Calculated properties

## AlZn2Sr2 [Immm]
PET-MAD-S 1.6 (machine-learned potential) results
compression modulus: 37 GPa

## Y2S [P4/nmm], keeping the Sc2S lattice
DFT (r2SCAN) results
calculated energy band gap: 0.00 eV

## Sn2Ag [I4/mcm], keeping the AgIn2 lattice
HISS results
electronic DOS in a window of about ±0.2 eV centered on the Fermi energy: 0.360 states/eV per atom

## GaPt2Sc [P6_3/mmc]
hybrid DFT (HSE06) results
c33: 229.5 GPa
c44: 42.10 GPa
ν_VRH: 0.385
polycrystalline longitudinal elastic wave velocity v_l: 4.196 km s⁻¹
transverse acoustic velocity v_T in polycrystalline form: 1.814 km s⁻¹
Debye temperature from elastic constants: 236.8 K

## ordered InP0.375As0.5Sb0.125 [Pm]
PET-OMAD-S (machine-learned potential) results
lowest optical phonon frequency at Γ (imaginary shown as negative): 31.13 1/cm

## Mo3WN8 [P-6m2]
hybrid DFT (HSE06) results
compression modulus: 380 GPa

## Sr2Hf3O8 [C2/m]
v2-sregTM results
calculated lowest direct bandgap: 4.609 eV

## zinc-blende aluminium phosphide [F-43m], [111] axis strained uniaxially by +1.2%
DFT (r2SCAN) results
strain-induced change in total energy: 1.475 meV/atom
uniaxial stress (tension positive): 1.924 GPa

## SiW [P4/nmm]
DFT (r2SCAN) results
mass density: 12.58 g/cm3
average nearest-neighbor distance: 2.567 angstrom
unit-cell edge length a: 3.168 angstrom
c-axis lattice parameter: 5.577 angstrom
mean bond length between the Si site and its 14 nearest neighbours: 2.790 angstrom

## ordered Hg0.8Zn0.2S0.8Se0.2 [R3m]
hybrid DFT (HSE06) results
volume: 25.4 Å3/atom

## PtRuO4 [Cmmm], -2.4% (001) biaxial strain
hybrid DFT (HSE06) results
remark: doubtful: the run may have ended in a false, metastable or unconverged electronic or spin state; without LO-TO splitting
top zone-centre optical mode: 832 1/cm

## CsRb4AgO2Te [P4/mmm]
DFT (PBEsol) results
average electronic part of the relative permittivity: 3.605
long-wavelength refractive index n_∞ averaged over polarisation directions: 1.899